According to r2SCAN, FeN4 (space group P-1) (-3% biaxial strain in the (001) plane) has a density of electronic states g(E) within roughly 0.2 eV on either side of the Fermi level of 0.187 states/eV per atom, a highest spin moment of any atom of 0.000 μB, an E_strained − E_unstrained of 28.73 meV per atom and an avg. in-plane stress (+ = tension) of -21.53 GPa.
According to LDA, SnGe3 (space group P3m1) (ε_[11-20] = -1%, uniaxial) has a density of electronic states g(E) within roughly 0.2 eV on either side of the Fermi level of 0.098 states/eV per atom, an E_strained − E_unstrained of 0.810 meV per atom and a uniaxial normal stress (compression negative) of -1.003 GPa.
According to mBEEF, Pd5Mg (space group P-62m) (fixed Pd5Zn cell) (remark: doubtful) has a density of electronic states g(E) within roughly 0.2 eV on either side of the Fermi level of 1.171 states/eV per atom.
According to HISS, TaWGe2Si2 (space group C2/m) has a density of electronic states g(E) within roughly 0.2 eV on either side of the Fermi level of 0.192 states/eV per atom.
At the LDA level, Nb3In (space group Pm-3n) (+1% biaxial strain in the (110) plane) shows a density of electronic states g(E) within roughly 0.2 eV on either side of the Fermi level of 1.467 states/eV per atom and an avg. in-plane stress (+ = tension) of 0.736 GPa.
According to GFN1-xTB (tight binding), GeSiC (space group P3m1) has a density of electronic states g(E) within roughly 0.2 eV on either side of the Fermi level of 0.183 states/eV per atom.
At the HSE06 level, CaPd2Sn (space group R-3m) (+1.5% uniaxial strain along [1-100]) shows a density of electronic states g(E) within roughly 0.2 eV on either side of the Fermi level of 0.423 states/eV per atom, a Fermi velocity averaged over the Fermi surface of 8.144 10⁵ m/s, an E_strained − E_unstrained of 1.484 meV per atom and a uniaxial normal stress (compression negative) of 1.544 GPa.
According to HSE06, WRh4Al3 (space group P4/mmm) has a density of electronic states g(E) within roughly 0.2 eV on either side of the Fermi level of 0.174 states/eV per atom.